Calculated properties

| Compound | Space group | System | Theory | Result |
|---|---|---|---|---|
| 1T-HfTe2 | P-3m1 | -1.6% uniaxial strain along [11-20] | HSE06+D3(BJ) | density of states within about 0.2 eV of the Fermi level 0.117 states/eV per atom |
| CuGaMn2 | #123 | - | WC | density of states within about 0.2 eV of the Fermi level 0.854 states/eV per atom; mean Fermi velocity 2.858 10⁵ m/s; spin polarisation near the Fermi level -26.60 %; largest spin moment on one atom 2.661 μB |
| Ba2Ge4NiPtRu2 | #115 | under biaxial strain of +2.25% in the (001) plane | DFT (r2SCAN) | density of states within about 0.2 eV of the Fermi level 0.412 states/eV per atom; mean in-plane stress, positive in tension 2.583 GPa |
| Ag2AsCuTe4 | #82 | - | EV93 | density of states within about 0.2 eV of the Fermi level 0.227 states/eV per atom |
| PtTe | #194 | - | DFT (LDA) | density of states within about 0.2 eV of the Fermi level 0.560 states/eV per atom; mean Fermi velocity 6.571 10⁵ m/s |
| LaZn2 | #74 | under biaxial strain of -1.5% in the (010) plane | DFT-PBEsol | density of states within about 0.2 eV of the Fermi level 0.768 states/eV per atom; energy relative to the unstrained cell 3.353 meV/atom |
| AgCu2Ni | #10 | under biaxial strain of -1% in the (100) plane | HSE12s | density of states within about 0.2 eV of the Fermi level 0.280 states/eV per atom; mean Fermi velocity 9.235 10⁵ m/s |
| Ge2IrRhSr | #119 | under biaxial strain of +1.5% in the (110) plane | LAK | density of states within about 0.2 eV of the Fermi level 0.251 states/eV per atom; energy relative to the unstrained cell 4.898 meV/atom; mean in-plane stress, positive in tension 2.653 GPa |